DFT results

rhombohedral MgHf2C [#166]
functional: HSE06
remark: doubtful: it includes the strain energy of another functional's geometry
ΔEf: -0.56 eV/atom

orthorhombic Pd2P [#36]
functional: PBEsol
ΔEf: -0.49 eV/atom

trigonal YbGd2In3 [#164]
functional: PET-OMat-S (machine-learned potential)
ΔEf: -0.49 eV/atom

trigonal Nb6CN2 [#162]
functional: PBEsol
ΔEf: -0.91 eV/atom